{"formula": "Ti4Ni2O", "sg": "Fd-3m", "xc": "r2SCAN+rVV10", "formation energy per atom [eV per atom]": -1.2}
{"formula": "SrGe2As2", "sg": "R-3m, No. 166", "xc": "r2SCAN+rVV10", "formation energy per atom [eV per atom]": -0.5}
{"formula": "BaGa4O7", "sg": "C2/c, No. 15", "xc": "r2SCAN+D4", "remark": "doubtful: it includes the strain energy of another functional's geometry", "formation energy per atom [eV per atom]": -2.3}
{"formula": "Ga2Te5", "sg": "Cmc21, No. 36", "xc": "SevenNet-l3i5+D3(BJ) (machine-learned potential)", "formation energy per atom [eV per atom]": -0.2}
{"formula": "Zn3HgV4O14", "sg": "C2", "xc": "PBEsol", "formation energy per atom [eV per atom]": -2.0}
{"formula": "LaAlO3", "sg": "Imma, No. 74", "experiment": "La2Al2O6 (R-3c): formation enthalpy -3588 kJ/mol, or -3.7185 eV/atom (298 K)", "xc": "r2SCAN", "formation energy per atom [eV per atom]": -3.7}
{"formula": "Cs2ScAgF6", "sg": "Fm-3m, No. 225", "xc": "r2SCAN", "formation energy per atom [eV per atom]": -3.2}
{"formula": "HfZrTiTe4Se2", "sg": "Cm", "xc": "LDA", "remark": "doubtful: it includes the strain energy of another functional's geometry", "formation energy per atom [eV per atom]": -1.0}
{"formula": "ScInGaAlN4", "sg": "Pm", "xc": "LDA", "formation energy per atom [eV per atom]": -1.1}
{"formula": "PdZrWSe6", "sg": "Cm, No. 8", "case": "2D slab, 1-layer-thick film", "xc": "rVV10", "formation energy per atom [eV per atom]": -0.5}
{"formula": "Sc2Ni6Si", "sg": "C2/m, No. 12", "xc": "HSE06", "remark": "doubtful: it includes the strain energy of another functional's geometry", "formation energy per atom [eV per atom]": -0.5}
{"formula": "YHf4Ru5", "sg": "P4/mmm, No. 123", "xc": "PET-MAD-S 1.6 (machine-learned potential)", "formation energy per atom [eV per atom]": -0.8}
{"formula": "Ni8ZnSi2", "sg": "Immm, No. 71", "xc": "LDA", "remark": "doubtful: it includes the strain energy of another functional's geometry", "formation energy per atom [eV per atom]": -0.4}
{"formula": "NbPt6Ni2", "sg": "C2/m, No. 12", "xc": "r2SCAN", "formation energy per atom [eV per atom]": -0.3}
{"formula": "Y5PtAu4", "sg": "P4/mmm, No. 123", "xc": "r2SCAN", "formation energy per atom [eV per atom]": -1.0}
{"formula": "TaTi3V6Cu2", "sg": "R3m", "xc": "PET-OMAD-S (machine-learned potential)", "formation energy per atom [eV per atom]": 0.0}
{"formula": "Mo3FeS4", "sg": "P-1, No. 2", "xc": "HSE06", "remark": "doubtful: it includes the strain energy of another functional's geometry", "formation energy per atom [eV per atom]": -0.8}
{"formula": "orthorhombic LaScO3", "sg": "Pnma", "xc": "PBEsol", "formation energy per atom [eV per atom]": -3.6}
{"formula": "Zr4NO", "sg": "I41md, No. 109", "xc": "PBEsol", "formation energy per atom [eV per atom]": -1.7}
{"formula": "CdZn2STe2", "sg": "Imm2", "xc": "HSE06", "formation energy per atom [eV per atom]": -0.7}
{"formula": "HfZrSn", "sg": "P4/nmm, No. 129", "xc": "MACE-MPA-0 (machine-learned potential)", "formation energy per atom [eV per atom]": -0.4}
{"formula": "Cr2Pd3Pt5", "sg": "Pm", "xc": "mBEEF", "remark": "not the ground state", "formation energy per atom [eV per atom]": -0.2}
{"formula": "YHBrI", "sg": "P63mc, No. 186", "case": "2D slab, 1-layer-thick film", "xc": "rVV10", "formation energy per atom [eV per atom]": -1.6}
{"formula": "Pb3Sn2STe4", "sg": "R3m, No. 160", "xc": "vdW-DF2", "remark": "doubtful: it includes the strain energy of another functional's geometry", "formation energy per atom [eV per atom]": -0.4}